First-principles data

With r2SCAN meta-GGA, we obtain for grain-boundary In in bcc Mo, S3 (112)[1-10] symmetric tilt boundary (substituting on the most compressed Mo site, one solute atom per 0.73 nm²) (remark: this method missed its lab check) a segregation energy relative to a substitutional site in bulk Mo (negative = favorable segregation) of 0.02 eV.